First-principles data

* VFe2Al [I4/mmm], at the lattice parameters of MnFe2Al: PET-OMat-S (machine-learned potential) polycrystalline shear modulus in the Voigt-Reuss-Hill approximation 138.2 GPa, modulus of elasticity (Hill average) 343.8 GPa, elastic stiffness c11 406.9 GPa, elastic stiffness c12 134.4 GPa, elastic stiffness c13 129.9 GPa, elastic stiffness c33 412.6 GPa